Simulation summary

Zn₃Cd₂Se₅ in I-4m2, tetragonal ((001) biaxial strain, ε = +3.6%) was studied in HSE, where its ε_zz (z normal to the (001) plane) equals -4.550 %.
In₂Sr₃O₆ in I4/mmm, tetragonal ((001) biaxial strain, ε = +1.5%) was studied in r²SCAN, where its ε_zz (z normal to the (001) plane) equals -0.979 %.
RuCaO₄ in I4₁/amd, tetragonal ((001) biaxial strain, ε = -1%) was studied in r²SCAN, where its ε_zz (z normal to the (001) plane) equals 0.606 %.
NiCo₂Fe₅ in I4/mmm, tetragonal ((001) biaxial strain, ε = -2%) was studied in r²SCAN, where its ε_zz (z normal to the (001) plane) equals 2.327 %.
Cu₂EuBaSe₂F₂ in P4mm, tetragonal ((001) biaxial strain, ε = -2%) was studied in GGA-PBEsol, where its ε_zz (z normal to the (001) plane) equals 2.438 %.
iron antimonate in I4₁md, tetragonal ((001) biaxial strain, ε = +2.4%) was studied in HSE, where its ε_zz (z normal to the (001) plane) equals -1.505 %.
Within GGA-PBEsol, Ni₄Pt in I4/m, tetragonal ((001) biaxial strain, ε = +2.4%) is found to have an ε_zz (z normal to the (001) plane) of -3.147 %.
Within GGA-PBEsol, GdCdAsO in P4/nmm (-1.6% biaxial strain in the (001) plane) is found to have an ε_zz (z normal to the (001) plane) of 1.447 %.
ScLuSi in I4/mmm, tetragonal ((001) biaxial strain, ε = -2%) was studied in r²SCAN, where its ε_zz (z normal to the (001) plane) equals 0.780 %.
KAlSe2 in I4/mcm (+2.4% biaxial strain in the (001) plane) was studied in HSE, where its ε_zz (z normal to the (001) plane) equals -0.380 %.
Within r²SCAN, Mn2Co4SiGe in P4/mmm (-1% biaxial strain in the (001) plane) is found to have an ε_zz (z normal to the (001) plane) of 1.127 %.
MgAg2ZrSe4 in I-4 (+3.6% biaxial strain in the (001) plane) was studied in HSE, where its ε_zz (z normal to the (001) plane) equals -5.497 %.
BaCo6As2 in P4/mmm (+0.8% biaxial strain in the (001) plane) was studied in GGA-PBEsol, where its ε_zz (z normal to the (001) plane) equals -1.113 %.
Ni₂PtFe₂Mn in P4mm, tetragonal ((001) biaxial strain, ε = +2%) was studied in GGA-PBEsol (remark: doubtful), where its ε_zz (z normal to the (001) plane) equals -2.253 %.
Within HSE, chalcopyrite zinc tin arsenide in I-42d, tetragonal ((001) biaxial strain, ε = +0.75%) is found to have an ε_zz (z normal to the (001) plane) of -0.699 %.
Within GGA-PBEsol, Ni₄Pd₃Pt in I4/mmm, tetragonal ((001) biaxial strain, ε = +1.5%) is found to have an ε_zz (z normal to the (001) plane) of -2.067 %.